1. amorphous HfO2 on amorphous In2O3, In atom (bonded to 4 O at 2.02 to 2.34 Å and 1 N at 2.17 Å; bonded to the added N; 2.2 Å into the amorphous In2O3 from the interface) at an O vacancy with 2 N in place of 2 O beside it (charge +3; spin moment 1 μB; 1.0 Å into the amorphous In2O3 from the interface) in a stack: HSE (remark: one small model of the interface; includes a wider rearrangement of the stack; an unsure alignment; atoms move off their sites; the defect has rebonded away from its first site) ground-state intrinsic atomic orbital (IAO) charge on the indium atom 1.15 e
2. amorphous HfO<sub>2</sub>/amorphous InGa<sub>3</sub>Zn<sub>2</sub>O<sub>8</sub> heterostructure, In atom (bonded to 5 O at 2.04 to 2.34 Å; 2.9 Å from the defect's centre; 3.6 Å into the amorphous InGa3Zn2O8 from the interface) at C on O's site with added H (charge +7; 2.9 Å into the amorphous InGa3Zn2O8 from the interface) in a stack: HSE (remark: one small model of the interface; includes a wider rearrangement of the stack; an unsure alignment; atoms move off their sites) ground-state intrinsic atomic orbital (IAO) charge on the indium atom 1.25 e